DFT results

## gaseous [InBr3]2
PBE0-D3(BJ) results
dipole moment: 0.01 D
HOMO level: -8.73 eV
computed E_gap (HOMO-LUMO): 5.67 eV
zero-point correction: 13.5 kJ/mol
S°(298 K): 557 J/(mol K)
harmonic IR peak position of the most intense band: 292 cm^-1

## N–Ba pair (neutral atoms, isolated), lowest-lying state found, taken as positive with the positive pole at Ba
scalar-relativistic r²SCAN results
electric dipole moment at an internuclear distance of 0.2 Å: 3.04 D
electric dipole moment at an internuclear distance of 0.25 Å: 2.52 D
electric dipole moment at an internuclear distance of 0.3 Å: 4.83 D
electric dipole moment at an internuclear distance of 0.35 Å: 3.62 D
electric dipole moment at an internuclear distance of 0.4 Å: -0.21 D
electric dipole moment at an internuclear distance of 0.45 Å: 0.72 D

## gaseous Si(OH)2, name: dihydroxosilicon
ωB97M-V without VV10//ωB97X-D3(BJ) results
dipole moment: 1.75 D

## gaseous SnMe3(OiPr)
PBE0-D3(BJ) results
dipole moment: 1.85 D
HOMO level: -6.96 eV
computed E_gap (HOMO-LUMO): 6.53 eV
zero-point correction: 539.4 kJ/mol
S°(298 K): 499 J/(mol K)
harmonic IR peak position of the most intense band: 778 cm^-1

## Se–Pb pair (neutral atoms, isolated), lowest-lying state found, taken as positive with the positive pole at Pb
scalar-relativistic r²SCAN results
electric dipole moment at an internuclear distance of 1.4 Å: -0.70 D
electric dipole moment at an internuclear distance of 1.5 Å: -0.50 D
electric dipole moment at an internuclear distance of 1.6 Å: -0.21 D
electric dipole moment at an internuclear distance of 1.8 Å: 0.60 D
electric dipole moment at an internuclear distance of 2 Å: 1.61 D
electric dipole moment at an internuclear distance of 2.2 Å: 2.65 D

## gaseous InMe2(CH2tBu)
PBE0-D3(BJ) results
dipole moment: 0.23 D
HOMO level: -6.67 eV
computed E_gap (HOMO-LUMO): 5.82 eV
zero-point correction: 574.4 kJ/mol
S°(298 K): 488 J/(mol K)
harmonic IR peak position of the most intense band: 3111 cm^-1

## gaseous Ir(cyclo[CH2CHCHCHCHCH])(EtCp)
ωB97X-D3(BJ) results
dipole moment: 1.14 D

## gaseous In(allyl)2, name: bis(allyl)indium
ωB97M-V without VV10//ωB97X-D3(BJ) results
dipole moment: 0.60 D

## gaseous CoClBr2, name: dibromochlorocobalt
ωB97M-V without VV10//ωB97X-D3(BJ) results
dipole moment: 0.36 D

## gaseous HfCl4(SMe2), name: tetrachloro(dimethyl sulfide)hafnium
ωB97M-V without VV10//ωB97X-D3(BJ) results
dipole moment: 5.59 D

## gaseous [GaFCl2]2
PBE0-D3(BJ) results
dipole moment: 0.00 D
HOMO level: -9.69 eV
computed E_gap (HOMO-LUMO): 7.47 eV
zero-point correction: 28.8 kJ/mol
S°(298 K): 455 J/(mol K)
harmonic IR peak position of the most intense band: 466 cm^-1

## gaseous InClF2
ωB97X-D3(BJ) results
dipole moment: 1.14 D

## gaseous Ru(allyl)(CO)3, name: (allyl)tricarbonylruthenium
ωB97M-V without VV10//ωB97X-D3(BJ) results
dipole moment: 2.06 D

## gaseous TiMeCl3, name: trichloro(methyl)titanium
ωB97M-V without VV10//ωB97X-D3(BJ) results
dipole moment: 1.58 D

## gaseous MoH(O)(BH2O)Cl2
ωB97X-D3(BJ) results
dipole moment: 1.39 D

## gaseous TaBr4
ωB97X-D3(BJ) results
dipole moment: 0.01 D